DFT results

According to PBEsol, Mn5BeTe6 [Cm, no. 8] (remark: not the ground state) has a ΔH_f of 0.09 eV atom⁻¹.
According to vdW-DF3-opt1, SrCaMg8Ge6 [I4/mmm, no. 139] (remark: doubtful: it includes the strain energy of another functional's geometry) has a ΔH_f of -0.42 eV atom⁻¹.
At the MS-PBEl level, La4Au2Ag3 [P-3m1, no. 164] (remark: doubtful: it includes the strain energy of another functional's geometry) shows a ΔH_f of -0.51 eV atom⁻¹.
At the PBEsol level, MoRu6Co3 [P3m1, no. 156] shows a ΔH_f of 0.10 eV atom⁻¹.
According to r²SCAN, Hg2GePbP4 [I-4, no. 82] has a ΔH_f of 0.09 eV atom⁻¹.
At the r²SCAN level, Ba2V2Ni2AsP3 [C2, no. 5] shows a ΔH_f of -1.00 eV atom⁻¹.
According to r2SCAN+D3(BJ), Li2MgSnSe2S2 [Pc, no. 7] (remark: doubtful: it includes the strain energy of another functional's geometry) has a ΔH_f of -1.20 eV atom⁻¹.
At the PET-OMat-S (machine-learned potential) level, Co3Ni2Ag [P-6m2, no. 187] shows a ΔH_f of 0.14 eV atom⁻¹.
According to PBEsol, CsBrF2 [P63/mmc] has a ΔH_f of -1.87 eV atom⁻¹.
According to PET-OMat-S (machine-learned potential), Pt5Al [P-62m, no. 189] has a ΔH_f of -0.38 eV atom⁻¹.
At the HSE06 level, TiV3C2P2 [P3m1, no. 156] (remark: doubtful: it includes the strain energy of another functional's geometry) shows a ΔH_f of -0.94 eV atom⁻¹.
At the PBEsol+D3 level, In4PAsSb2 [Amm2, no. 38] shows a ΔH_f of -0.11 eV atom⁻¹.
At the HSE06 level, RhCo3 [P63/mmc, no. 194] (remark: doubtful: it includes the strain energy of another functional's geometry) shows a ΔH_f of -0.01 eV atom⁻¹.
At the PET-OMAD-S (machine-learned potential) level, RbSrCl2Br [P4/mbm, no. 127] shows a ΔH_f of -2.24 eV atom⁻¹.
According to r²SCAN, Ni5Ge [Cmme, no. 67] has a ΔH_f of -0.12 eV atom⁻¹.
At the r²SCAN level, Ca6Si2SO [C2/m, no. 12] shows a ΔH_f of -1.36 eV atom⁻¹.
According to rVV10, Si2OSe3 [C2/m] has a ΔH_f of -0.82 eV atom⁻¹.
According to r²SCAN, Bi2VSbO8 [I-4, no. 82] has a ΔH_f of -1.74 eV atom⁻¹.
At the LDA level, half-Heusler TiRhSb (remark: doubtful: it includes the strain energy of another functional's geometry) shows a ΔH_f of -0.85 eV atom⁻¹.
According to r2SCAN+D4, Au2Ag7 [P-31m, no. 162] (remark: doubtful: it includes the strain energy of another functional's geometry) has a ΔH_f of -0.04 eV atom⁻¹.
According to MACE-MPA-0 (machine-learned potential), Fe3CoB2 [Fmm2, no. 42] has a ΔH_f of -0.30 eV atom⁻¹.
At the PBEsol level, FrMnBr3 [P63/mmc, no. 194] (remark: not the ground state) shows a ΔH_f of -1.31 eV atom⁻¹.
At the r2SCAN+D3(BJ) level, an isolated sheet of Zr3TiTe8 [R-3m, no. 166] (1 layer) shows a ΔH_f of -0.88 eV atom⁻¹.
At the HSE06 level, In3BiTe4 [I4/mmm, no. 139] (remark: doubtful: it includes the strain energy of another functional's geometry) shows a ΔH_f of -0.28 eV atom⁻¹.